Po$_3$ScU (space group Cmcm, orthorhombic) / r2SCAN+rVV10 / total magnetic moment per atom 0.60 μ_B/atom
AuBa$_4$Ga (space group P4/mmm, tetragonal) / r2SCAN+rVV10 / total magnetic moment per atom 0.17 μ_B/atom